DFT results

TaNi₃AlGa (Pmmm, no. 47), m/n superlattice, m = 2, n = 2 by DFT (PBEsol) -> calculated electronic band gap 0.00 eV
Fe₂MnPt (P-6m2, no. 187) by DFT (PBEsol) -> electronic density of states near the Fermi level (within about 0.4 eV) 1.200 states/eV per atom, spin polarization around the Fermi energy -8.60 %, maximum spin magnetic moment on a single atom 2.880 Bohr magnetons
IrPtSi₂ (P2₁/c, no. 14), m/n superlattice, m = 2, n = 2 by r2SCAN meta-GGA -> ΔEf -0.78 eV per atom
InGaBiAs (Pmm2), 1 + 1 superlattice by r2SCAN+D3(BJ) -> electronic density of states near the Fermi level (within about 0.4 eV) 0.070 states/eV per atom
L12 FePt3 (Pm-3m) by HSE06 hybrid DFT (remark: not the ground state) -> calculated electronic band gap 0.00 eV
Co₂Ni (Pnma, no. 62) by PBEsol+DMFT -> largest long-lived d-shell local moment in the paramagnetic state 0.905 Bohr magnetons, highest instantaneous on-site magnetic moment of the d electrons 1.643 Bohr magnetons, m*/m_band 2.380
Li2LaYCu4P4 (P-3m1), 1 + 1 superlattice by AM05 -> ΔEf -0.84 eV per atom
TaAgCu2 (I4/mmm) by EAM (force field) -> Hill shear modulus 32.13 GPa, Young's modulus (Voigt–Reuss–Hill average) 88.52 GPa, highest Γ-point phonon frequency of the simulation cell 218.1 cm^-1, Voigt-Reuss-Hill Poisson ratio ν_VRH 0.378, vL (polycrystal) 3.717 km s⁻¹, isotropic aggregate VS 1.649 km s⁻¹
TiPdGe (Pnma, no. 62) by PET-OMat-S (machine-learned potential) -> ΔEf -0.70 eV per atom
HfTiV4Mo2N4 (Pmn21), 2 + 2 superlattice by r2SCAN meta-GGA -> ΔEf -0.90 eV per atom
ordered Ba₀.₅Sr₀.₅O (P-6m2, no. 187), m/n superlattice, m = 3, n = 3 by HSE06 hybrid DFT -> atomic volume 18.6 A^3/atom
AgCuAuI4 (I-4) by HSE06 hybrid DFT -> calculated electronic band gap 0.00 eV